Q: What does r2SCAN meta-GGA give for rhombohedral Pt3NiAl4 [R3, no. 146] (biaxially strained by -0.5% in the (0001) plane)?
A: The lowest optical phonon at the zone centre (negative if imaginary) is 101.8 cm⁻¹.

Task: estimate the PET-OMat-S+D3(BJ) (machine-learned potential) result for trigonal ordered Hg0.5Zn0.5S [P3m1, no. 156].
Answer: lowest optical phonon at the zone centre (negative if imaginary) 39.98 cm⁻¹